Simulation summary

As replacing Si complexed with a C-site vacancy in 4H-SiC (4H polytype, charge +1, on the C site with 4 Si at 1.88 to 1.90 Å and the Si site with 4 C at 1.89 to 1.90 Å, atom: Si with 3 C at 1.85 to 1.89 Å, 1.9 Å from the defect) was studied in PBEsol ΔSCF on r²SCAN geometries (remark: such values missed their lab check; the frozen core may make Si's shifts 10 to 20% too large), where its Si 2p binding energy shift with respect to the corresponding site in the pristine bulk equals 0.27 eV and its Si 2p core-level binding energy shift relative to the average over Si sites in the perfect crystal equals 0.25 eV.
a lone Ta ad-atom on Ti(0001) was studied in GGA-PBEsol (remark: the same calculation in r2SCAN+rVV10 missed its lab check on metal adatoms; the program warned about an electronic state), where its E_b of the adatom relative to the free atom (negative = bound) equals -6.865 eV.
Within transition-state theory on optB88-vdW//r²SCAN+rVV10, the reaction CoCp2 → Co(C5H5)* + C5H5* (CoCp2 = bis(cyclopentadienyl)cobalt) at a full inhibitor layer of (dimethylamino)trimethylsilane (bound by SiMe3(NMe2) → SiC5H14N* + ½ H2; 2.0 per nm²), less one molecule per cell, on clean (0001) surface of cobalt (at a gas pressure of 10 Pa, in a 1.47 nm² simulation cell) (remark: not checked against measurements; from a constrained structure, not a true saddle; the inhibitors move aside, over an unknown barrier; with estimated vibrations) is found to have a log10 of the site-normalized net reaction rate in s⁻¹ at 150 °C, with competing channels neglected of -4.2, a log10 of the site-normalized net reaction rate in s⁻¹ at 250 °C, with competing channels neglected of -1.7 and a log10 of the site-normalized net reaction rate in s⁻¹ at 350 °C, with competing channels neglected of -1.4.
the 180° domain wall on (21-30) in wurtzite MgS (an IDB* with a kink every 2½ cells, whose step moves those kinks, at +3% biaxial strain across the polar axis) was studied in r²SCAN+rVV10 (remark: not checked against measurements; small changes of the gap are unreliable), where its calculated E_gap (of a single domain, on the supercell's k-mesh) equals 3.73 eV, its calculated E_gap (with the walls, on the supercell's k-mesh) equals 3.69 eV, its valence band maximum relative to that of a single domain equals 0.04 eV and its ΔE_CBM (vs. single domain) equals 0.00 eV.
A Nb atom (bonded to 5 F, and to O of the surface) of intact adsorbed NbF5 on hydroxylated α-cristobalite SiO2(101) (single silanols, 4.9 OH/nm²) (surface coverage 0.61 nm⁻²) was studied in r²SCAN+rVV10, where its distance from Nb to its nearest bonded F neighbour equals 1.84 Å, its longest Nb-F bond distance equals 1.91 Å, its adsorbate–surface Nb–O bond length equals 2.25 Å and its vertical distance above the highest heavy atom of the adsorbate-free surface equals 2.1 Å.
A Zn atom (bonded to 4 O at 1.88 to 2.21 Å) in amorphous InGaZnO4 of low density (5.24 g/cm³) (defect-free, quenched sample 2) was studied in r²SCAN with semicore states (remark: such values missed their lab check; a learned potential made the glass; the sign means little, as η is near 1), where its C_Q (e²qQ/h) of ⁶⁷Zn equals -32.7 MHz.
The band of the antisymmetric Sn-H stretch of SnH3 bonded to Si (one mode per cell) at the reacting site after the step SnH4(g) → SnH3* + H* (at the two atoms of one dimer (bare Si and bare Si)) on clean Si(001)-2×1 (2.4 nm² cell) was studied in r²SCAN+rVV10 (remark: the product may have lower forms), where its mean length of the bonds involved in the stretch equals 1.709 Å and its Cartesian IFC between the bonded atoms in the bond direction equals 12.7 eV/Å².
Within transition-state theory on rev-vdW-DF2//r²SCAN+rVV10, the reaction HfCl4 → HfCl3* + Cl* at a full inhibitor layer of butanoic acid (bound by nPrCOOH → C4H7O2* + ½ H2; 6.3 per nm²), less one molecule per cell, on clean (0001) surface of ruthenium (at a gas pressure of 10 Pa, in a 1.57 nm² simulation cell) (remark: not checked against measurements; from a constrained structure, not a true saddle; includes a rearrangement of the surface; the inhibitors move aside, over an unknown barrier; the top may be a constrained point on the way into the layer; with estimated vibrations) is found to have a log10 of the site-normalized net reaction rate in s⁻¹ at 150 °C, with competing channels neglected of -9.5, a log10 of the site-normalized net reaction rate in s⁻¹ at 250 °C, with competing channels neglected of -7.8 and a log10 of the site-normalized net reaction rate in s⁻¹ at 350 °C, with competing channels neglected of -6.6.
one Li atom on free-standing graphene with a six-atom hole (one ring) whose 6 rim atoms each carry one H (where it lands) was studied in r²SCAN+rVV10 (remark: this method missed its lab check), where its distance from the sheet's mid-plane equals 1.65 Å.
the gas-phase protolysis Rh(Me-amd)(CO)2 + HCl → RhCl(CO)2 + HMe-amd (HMe-amd: N,N'-dimethylacetamidine, Me-amd: N,N'-dimethylacetamidinate) was studied in transition-state theory with Eckart tunneling on PW6B95-D3(BJ)//ωB97X-D3(BJ) (remark: the same calculation in ωB97M-V missed its lab check on rates; overstated, as the saddle lies below the reactants; the pair may be trapped as a complex), where its decadic logarithm of the reaction rate constant in cm³ per molecule per second at 100 °C in the high-pressure limit equals -13.0, its decadic logarithm of the reaction rate constant in cm³ per molecule per second at 200 °C in the high-pressure limit equals -12.6, its decadic logarithm of the reaction rate constant in cm³ per molecule per second at 300 °C in the high-pressure limit equals -12.9 and its decadic logarithm of the reaction rate constant in cm³ per molecule per second at 400 °C in the high-pressure limit equals -13.0.
(O2)_i in a-InGaO (In:Ga = 3:1) (void-adjacent site where it sits as triplet O2 in charge state 0, neither O bonded to a metal) was studied in DD-PBE0 (remark: a learned potential made the glass; not checked against measurements, and a related check on crystals missed; one site in one model), where its transition level (2−/0) below E_c equals 0.66 eV, its acceptor level (−/0) below E_c equals 0.72 eV and its double acceptor level (2−/−) below E_c equals 0.61 eV.
Within GGA-PBEsol, the band of the bend of GeH bonded to three Ge (4 modes per cell) at the reacting site before the step H2S(g) → SH* + H* (at two bonded surface atoms (bare Ge and bare Ge)) on otherwise H-covered Ge(110) (1.4 nm² cell) is found to have an intensity-weighted ⟨ν̃_harm⟩ of 541 cm^-1.
the gas-phase reaction Si(OMe)4 + HF → SiF(OMe)3 + MeOH was studied in transition-state theory on PBE0-D3(BJ) (remark: not checked against measurements; the barrier from the reactants' complex may be much higher), where its log10 of the rate per molecule in s⁻¹ at a co-reactant partial pressure of 100 Pa and 200 °C equals -3.5, its log10 of the rate per molecule in s⁻¹ at a co-reactant partial pressure of 100 Pa and 300 °C equals -2.4 and its log10 of the rate per molecule in s⁻¹ at a co-reactant partial pressure of 100 Pa and 400 °C equals -1.6.
Within RPBE//rev-vdW-DF2, an adlayer of atomic Mo on Mo/N-terminated β-Mo2N(001) (slab cell with a surface area of 1.08 nm²) (remark: not checked against measurements; lies above a mixture of thinner and denser layers in rev-vdW-DF2) is found to have an average formation energy per adsorbate with respect to solid Mo, 3.7 adsorbates/nm² of 1.36 eV, an average formation energy per adsorbate with respect to solid Mo, 5.6 adsorbates/nm² of 1.16 eV, an average formation energy per adsorbate with respect to solid Mo, 13.0 adsorbates/nm² of 0.87 eV and an average formation energy per adsorbate with respect to solid Mo, 16.7 adsorbates/nm² of 0.63 eV.
Within scalar-relativistic LDA, an isolated pair of neutral Sn and La atoms (lowest electronic state found, relative to the separate atoms) (remark: not checked against measurements) is found to have an interaction energy at a separation of 2.4 Å of -2.353 eV and an interaction energy at a separation of 2.6 Å of -2.987 eV.
Within RPBE//rev-vdW-DF2, the reaction Ni(iPr-dad)* → Ni* + iPr-dad* on Ni-terminated δ-Ni2Si(100) (axes b < a < c) (iPr-dad: 1,4-diisopropyl-1,4-diazabutadiene) (remark: this method puts whole depositions too far uphill) is found to have a reaction energy at infinite separation of the adsorbed species of 0.19 eV.
Within r²SCAN+rVV10, the reaction Ca(hfac)* + F* + Hhfac(g) → Ca(hfac)2* + HF(g) at a top Ca atom (originally bonded to 7 F) on CaF2 surface with (111) orientation (1.52 nm² slab cell) (remark: not checked against measurements) is found to have a reaction energy for uptake of the ligand of -0.19 eV.
An In atom (with a share of the trapped electrons; neighbours O at 2.12, 2.16, 2.20 and 2.24 Å; nearest metal In at 2.87 Å; 2.98 Å from the defect) at interstitial H (charge -1; as a hydroxyl; nearest metals In at 2.7 Å, In at 2.7 Å, Ga at 2.9 Å, In at 3.0 Å and In at 3.0 Å) in amorphous In-Ga mixed oxide with a molar In-to-Ga ratio of 1:1 was studied in r²SCAN (remark: such values missed their lab check, which had only other elements; a learned potential made the glass; metals trap two of the electrons, and in HSE06 such forms are almost never as stable as charge +1), where its QCC C_Q for In-115 equals 164 MHz and its asymmetry η_Q of the quadrupole coupling tensor equals 0.26.
SiGe:Al (F-43m, N_Al = 3.7×10²⁰ cm⁻³, 1.56% of Si sites) (ordered alloy, neutral dopants in a periodic supercell, undoped r2SCAN lattice parameters, without SOC) was studied in TASK on r²SCAN geometries (remark: the same calculation in HSE06 missed its lab check), where its calculated dopant-induced band-gap change ΔE_g between host-derived band edges equals -0.036 eV.
An In atom (with a share of the trapped electrons; neighbours O at 2.17, 2.18, 2.21 and 2.52 Å; nearest metal Zn at 2.73 Å; 3.26 Å from the defect) at interstitial H (charge -1; as a hydroxyl; nearest metals Zn at 2.3 Å, In at 2.6 Å, In at 2.8 Å, Zn at 2.9 Å and In at 2.9 Å) in a-InGaZnO (In:Ga:Zn = 5:1:6) was studied in LAK on r²SCAN geometries (remark: such values missed their lab check, which had only other elements; a learned potential made the glass; it may ionize in a larger cell; metals trap two of the electrons, and in HSE06 such forms are almost never as stable as charge +1), where its QCC C_Q for In-115 equals -330 MHz and its asymmetry η_Q of the quadrupole coupling tensor equals 0.18.
Rh replacing Zr in tetragonal ZrO2 (chemical potentials referenced to the elemental phases) was studied in rev-vdW-DF2 with HSE06 band edges (remark: not checked against measurements), where its formation energy ΔE_f with the Fermi level at the center of the bandgap equals 9.76 eV and its most stable charge state with the Fermi level at midgap equals -1 e.
Within HSE06 ΔSCF, an O atom (bonded to 2 Si at 1.64 Å with an angle of 134°; 3.1 Å from the defect's centre; 0.8 Å into the amorphous SiO2 from the Si/SiO2 interface at the channel's upper face) at interstitial H (charge -1; 2.2 Å into the amorphous SiO2 from the Si/SiO2 interface at the channel's upper face) in a stack of HfO2 on Si(001) with an interfacial SiO2 layer (remark: atoms' shifts narrowly missed their lab check; one small model of the interface; includes a wider rearrangement of the stack) is found to have an O 1s core-level shift relative to the same atom in the defect-free structure of 0.01 eV.
Within GGA-PBEsol, wurtzite-type GaN with zinc substituted on 16.7% and titanium on 16.7% of the cation sites (zero pressure, single Ga32Zn8Ti8N48 SQS realization, uniform (no nucleation or domain walls) switching through the layered hexagonal structure) (remark: the same calculation in r2SCAN+rVV10 missed its lab check; real films switch at far lower fields) is found to have an intrinsic coercive field for forward switching, from the steepest slope of the energy path of 26.3 MV/cm and an intrinsic coercive field from the maximum slope of the switching path, backward of 27.1 MV/cm.
Within harmonic transition-state theory on optB88-vdW//rev-vdW-DF2, the elementary step Al(C2H5)3I* → Al(C2H5)3* + I* on the Al-terminated (110) surface of γ-TiAl (remark: the same calculation in rev-vdW-DF2 missed its lab check on barriers; only an estimate, as no saddle converged; further bonds break past the saddle) is found to have a log10 k_fwd (s⁻¹) at 200 °C of 9.2, a log10 k_fwd (s⁻¹) at 300 °C of 9.9, a log10 k_fwd (s⁻¹) at 400 °C of 10.3 and a lg(k_rev/s⁻¹) at 300 °C, site-normalised, unit coverages of 10.4.
Within r²SCAN molecular dynamics, one impact of a neutral 50 eV Ar atom on pristine monoclinic HfO2(-111) (incident along the normal, on a line that passes 0.83 Å from O 1.0 Å below the top and 1.46 Å from Hf 1.5 Å below the top, slab at 0 K) (remark: one trajectory, not a mean) is found to have a largest depth attained by Ar along the inward normal from the uppermost host atom (negative above it) of 2.84 Å, a shortest distance reached between the projectile and any hafnium atom of 1.64 Å, a shortest distance reached between the projectile and any oxygen atom of 1.52 Å, an energy of the most energetic O recoil in the target of 13.49 eV and an energy of the most energetic Hf recoil in the target of 6.91 eV.
The reaction O-H* + Hf(NO3)4 → O-Hf(NO3)3* + HNO3 on amorphous Ta2O5 with 4.7 OH per nm² (1.27 nm² cell) was studied in rev-vdW-DF2//r²SCAN+rVV10 (remark: not checked against measurements; one patch of a glass that a learned potential made; the slab has a lower form), where its energy change of reaction from isolated reactants to adsorbed products equals -0.89 eV, its E(separated products) − E(separated reactants) equals -0.75 eV and its by-product desorption energy equals 0.14 eV.
a neutral Pd atom interacting with a neutral Re atom in vacuum (lowest-energy state found, with respect to the isolated atoms) was studied in scalar-relativistic PBE0 (remark: not checked against measurements), where its interaction energy at a separation of 0.4 Å equals 7754.2 eV, its interaction energy at a separation of 0.45 Å equals 5360.4 eV, its interaction energy at a separation of 0.5 Å equals 3790.9 eV, its interaction energy at a separation of 0.6 Å equals 2046.5 eV, its interaction energy at a separation of 0.7 Å equals 1170.5 eV and its interaction energy at a separation of 0.8 Å equals 680.7 eV.
Within B2GP-PLYP-D3(BJ)//ωB97X-D3(BJ), the gas-phase ion-pair formation e⁻ + TaCl4(OtBu) → TaCl4⁻ + OtBu⁺ (rearranged) + e⁻ (remark: not checked against measurements; a ground state's spin is unsure) is found to have a thermochemical threshold E_th(0 K) of 8.61 eV.
Within HSE06 ΔSCF on r²SCAN+rVV10 geometries, an I atom (in H7HfIN3Si; bonded to Si) of the adsorbed product of the step Hf-N-H* + SiH2I2 → Hf-N-SiH2I* + HI (earlier: HfCl4 binds at N-H and loses Cl as HCl, then NH3 replaces the grafted group's Cl with NH2, releasing HCl (three times)) on β-Si3N4(0001) (6.0 NH2/nm², 6.0 NH/nm²) (surface coverage 0.67 nm⁻²) (remark: not checked against measurements; the product may have lower forms) is found to have an E_B(I 3d5/2) − E_B(I 3d5/2, I bonded to Si in SiH2I2 gas) of -2.69 eV.
Within rev-vdW-DF2, the step with initial state cyclo[CH(O)CHCHCHCH]* and final state CHCHCHCHCHO* on Rh (111) (remark: this method missed its lab check) is found to have an activation barrier relative to the adsorbed reactant of 0.67 eV.
H3O⁺-assisted hydrolysis of YCl2(H2O)–OY(OH)2(H2O) (a cluster mimicking Y2O3) at the Y–O bond in water (3 additional explicit water molecules, 1 M etchant, hydrolysis) was studied in PBE0-D3(BJ)/SMD//B3LYP-D4 (remark: this method missed its lab check; the metal has fewer neighbors than in many solids, so may react far more easily than its film; the metal may hold too few waters; ωB97M-V's barriers on metals are below measured ones; forms with a further bridge, which can be much lower, were left out), where its ΔG‡ at 25 °C (maximum rise in G from the reactants or any prior minimum) equals 49.7 kJ/mol and its log10 of the per-bond transition state theory rate in s⁻¹ at 25 °C in 1 M etchant equals 4.1.
The reaction Si-CH3 + H2 → Si-H + CH4 of one molecule with one Si-CH3 bond in amorphous organosilicate dielectric (SiCOH) containing one -CH3 group per silicon atom (simulated as Si22C22O33H66) (representative scissile bond of 1.85 Å, attacked Si center bearing 3 O and 1 C, departing C bearing 3 H and 1 Si, angled 110°, 111° and 112° from that bond) was studied in r²SCAN on r²SCAN+rVV10 geometries (remark: barely checked against measurements; the glass is a bond-switching model; other bonds change too; probably about 0.2 eV too low, to judge by coupled cluster on molecules), where its TS energy (relative to the isolated molecule and bare glass) equals 3.12 eV and its activation barrier ΔE‡ referenced to the molecule's most stable precursor state at the bond equals 3.02 eV.